Computed values

## dissociation of adsorbed Sc(C2H5)I2 into adsorbed Sc(C2H4)I2 and H on the Al/Sc-terminated Al3Sc(111) surface
r2SCAN+rVV10//rev-vdW-DF2 results
remark: this method puts whole depositions too far uphill
ΔE_rxn (species adsorbed separately): 0.08 eV

## aqueous cleavage of the Si-O bond of Si(OH)-O at a bridgehead of the cage Si(OSiH2O)3SiH (a cluster model of SiO2) by HF, 1 M etchant, 3 more waters treated explicitly, associative channel
PBE0-D3(BJ)/SMD//B3LYP-D4 results
remark: this method missed its lab check; in ωB97M-V/SMD it lies below a neighboring minimum, so is no barrier from that side
G_rel of transition state 2 (H transfer and Si–O bond rupture, 25 °C, zero at the isolated reactants): 46.8 kJ/mol

## β-N4Si3, V_{N}-B_{Si}, charge -1, spin 1/2, on the N site with 3 Si at a mean 1.73 Å, about Cs symmetry, nucleus: N with 3 Si at 1.70 to 1.83 Å, 1.83 Å from the atom with the most spin
HSE06 results
remark: this charge is never the stable one
¹⁴N principal hyperfine coupling constant (smallest in magnitude): 54.3 MHz
intermediate-magnitude principal value of the ¹⁴N hyperfine tensor: 54.7 MHz
principal ¹⁴N hyperfine coupling constant of largest magnitude: 64.2 MHz
core-polarization correction to the ¹⁴N Fermi-contact hyperfine coupling: -2.18 MHz

## gas-phase ion-pair formation e⁻ + SnHEt3 → SnEt3⁺ + H⁻ + e⁻
B2GP-PLYP-D3(BJ)//ωB97X-D3(BJ) results
remark: not checked against measurements
0 K thermochemical threshold energy: 8.70 eV

## bare molybdenum (110) substrate, band of the Hf-Cl stretch of Cl bonded to Hf (one mode per cell) at the reacting site after the step HfCl4 → HfCl3* + Cl*, slab model with a cell area of 1.1 nm²
rev-vdW-DF2 results
remark: not checked against measurements; the product may have lower forms
IR band intensity per simulation cell (electric field along the surface normal): 18 km/mol

## InGaZnO4 in the amorphous state, In atom (bonded to 6 O at 2.05 to 2.28 Å), defect-free quenched configuration #6
r2SCAN with semicore states results
remark: such values missed their lab check, which had only other elements; a learned potential made the glass
¹¹⁵In quadrupole coupling C_Q (eQV_zz/h): 219 MHz

## Si vacancy near the interface of HfO2/SiO2 on Si0.75Ge0.25(001) strained to Si, 1.7 Å into the Si0.75Ge0.25 from interface 1, the upper (001) face of Si0.75Ge0.25 against SiO2, at a site bonded to 1 Ge + 3 Si
HSE06 results
remark: one site in one model; a metastable level; a nearby site is lower; a lower state of another sort isn't counted; includes a wider rearrangement of the stack; this method missed its lab check
(0/-1) charge transition level above the VBM of Si0.75Ge0.25: 0.40 eV
trap depth below the Si0.75Ge0.25 conduction band edge, 0/-1 transition: 0.52 eV
thermodynamic transition level ε(0/-1) relative to the valence band maximum of amorphous SiO2: 4.62 eV
(0/-1) charge transition level below the CBM of amorphous SiO2: 2.86 eV
thermodynamic transition level ε(0/-1) relative to the valence band maximum of amorphous HfO2: 3.86 eV
(0/-1) charge transition level below the CBM of amorphous HfO2: 1.70 eV

## 4-layer MoSe2 slab with the stacking sequence AbA BcB CbC BcB, sites labeled bottom to top, uppercase for anions and lowercase for cations
optB86b-vdW results
remark: not checked against measurements
lattice constant a (taken from the isolated layer and kept fixed): 3.291 Å
interlayer binding energy per van der Waals gap: 25.22 meV Å⁻²
electrostatic potential difference (vacuum above minus vacuum below): -52.7 mV
out-of-plane 2D polarisation (positive upwards): -0.467 pC/m

## tin-doped HfO2 in the polar Pca2_1 phase, Sn on 25% of cation sites, stress-free, single Hf24Sn8O64 special quasirandom structure, collective polarization reversal through the nonpolar tetragonal intermediate
HSE06 on r2SCAN+rVV10 geometries results
remark: not checked against measurements; the tetragonal structure is distorted
ferroelectric switching barrier: 51.7 meV per formula unit

## the gas-phase reaction HfCl4 + Si(NH2)4 → Hf(NH2)Cl3 + SiCl(NH2)3, second reactant: a molecular model of an amino group; surface modeled: silicon nitride
ωB97X-D3(BJ) results
r(Hf–Cl) of the reacting bond in the first reactant: 2.31 Å
MBO(Hf–Cl) for the reacting bond in the first reactant: 1.17
Hirshfeld charge of Hf in the first reactant: 0.66 e
r(Si-N) for the reacting bond of reactant 2: 1.72 Å
Mayer bond order in reactant 2 of the Si–N bond involved in the reaction: 1.18
Hirshfeld charge at the Si center of the second reactant: 0.46 e

## polar orthorhombic (Pca21) ZrO2 with Ba on 3.12% of the cation sites and compensating vacancies on 1.56% of the O sites, (111) film at +3% biaxial strain, one quasi-random Zr31BaO63 cell
r2SCAN+rVV10 results
⟨Z*⟩ of Ba: 2.83 e
⟨Z*⟩ of Zr: 5.35 e
⟨Z*⟩ of O: -2.68 e

## the reactant complex of the gas-phase reaction Hf(CH3O)(MeCp)2(CH3) + B(OH)(OSiH3)2 → Hf(OB(OSiH3)2)(MeCp)2(CH3) + CH3OH, singlet; second reactant: a molecular model of boron's hydroxyl; surface modeled: silica
ωB97X-D3(BJ) results
Hf–O separation for the bond that undergoes scission in the reaction: 1.99 Å
Hf-O Mayer bond order (bond broken by the reaction): 0.83
H–O separation for the bond that undergoes scission in the reaction: 0.98 Å
H-O Mayer bond order (bond broken by the reaction): 0.83
Hf–O distance (bond formed in the reaction): 3.78 Å
bond order (Mayer) of the Hf–O bond formed on going from reactants to products: 0.06

## gas-phase reaction PtMe2(cod) → PtMe2 + cod, cod: 1,5-cyclooctadiene
r2SCAN-D4//PBE0-D3(BJ) results
remark: not checked against measurements
bond dissociation enthalpy (BDE) at 298 K: 240.2 kJ/mol

## restructured pre-fluorinated rutile TiO2(110) carrying terminal and bridge-bonded F, following adsorption of 0.9 HF molecules per nm², removal of one surface atom as TiF4(g), in-plane supercell area: 1.15 nm2
HSE06//r2SCAN+rVV10 results
remark: not checked against measurements; an upper bound; sensitive to the slab's thickness
E_removal (easiest site found, any ligands from the surface): 1.67 eV

## In-Ga-Zn oxide (amorphous, 2:1:3 metal atomic ratio), Zn atom (bonded to 4 O at 1.90 to 2.02 Å), defect-free quenched configuration #2
r2SCAN results
remark: such values missed their lab check; a learned potential made the glass
zinc-67 quadrupolar coupling C_Q: -21.9 MHz
electric field gradient asymmetry parameter: 0.74

## In-Ga-Zn oxide (amorphous, 3:1:2 metal atomic ratio), O atom (bonded to 3 In and 1 Zn at 2.01 to 2.34 Å), defect-free quenched configuration #1
HSE06 on r2SCAN geometries results
remark: such values missed their lab check; a learned potential made the glass
NQCC C_Q for ¹⁷O: 3.16 MHz

## substitutional Si on the Sc site at the Al3Sc(111)/Ti(0001) coincidence interface, solute coverage 1 atom per 0.87 nm², 1:4 coincidence cell, 0° rotation, Ti strained -1.6% and -1.6%
PBEsol results
remark: not checked against measurements; an idealized interface, with no sites tried inside the Ti
segregation energy at the most stable site, relative to a substitutional site in bulk Al3Sc (negative = favorable segregation): -1.84 eV

## In-Ga-Zn oxide (amorphous, 5:1:6 metal atomic ratio), O atom (bonded to 1 In, 1 Ga and 1 Zn at 1.88 to 2.15 Å), defect-free quenched configuration #4
HSE06 on r2SCAN geometries results
remark: such values missed their lab check; a learned potential made the glass; the sign means little, as η is near 1
NQCC C_Q for ¹⁷O: 4.76 MHz

## Ti(NH)Cl4/TiN(100) with mixed N/Ti termination
rev-vdW-DF2 results
remark: this method missed its lab check
formation energy (reference phases: Ti(s), HCl(g), NH3(g), H2(g)): -8.32 eV

## process CF2BrI(g) + e⁻ → CF2Br(g) + I⁺(g) + 2e⁻
PBE0-D3(BJ)//ωB97X-D3(BJ) results
0 K thermochemical threshold energy: 12.35 eV

## Ta at the Σ5 (001) twist grain boundary in fcc Rh, substituting for Rh, 1.38 solute atoms per nm²
PBEsol + Landauer transport results
remark: the same calculation in r2SCAN missed its lab check on pure metals' clean boundaries; may not be converged
RA_doped − RA_clean: 0.046 fΩ m²
resistance–area product (RA): 0.467 fΩ m²
average electron reflection coefficient: 52.5 %
Landauer conductance per unit cross-sectional area: 1.124 ×10¹⁵ S/m²

## hexagonal GaN, N_{i}, charge -1, atom: N with 1 N at 1.45 Å and 2 Ga at 1.82 Å, bonded to the defect's own N
PBEsol ΔSCF on r2SCAN geometries results
remark: such values missed their lab check
ΔE_B(N 1s) relative to the perfect crystal: -1.12 eV

## reaction Ni(iPr-amd)2* → Ni(CH3CH(CH2)NC(CH3)NCH(CH3)CH3)(iPr-amd)* + H* on Al/Ni-terminated NiAl(110), iPr-amd: N,N'-diisopropylacetamidinate
optB88-vdW//rev-vdW-DF2 results
remark: this method puts whole depositions too far uphill
ΔE_rxn (species adsorbed separately): -0.71 eV

## NO(ads) on Ru(0001), periodic surface cell of 1.02 square nanometres
r2SCAN+rVV10//rev-vdW-DF2 results
mean adsorption energy per adsorbate at 15.7 per nm² (negative values mean binding): -2.41 eV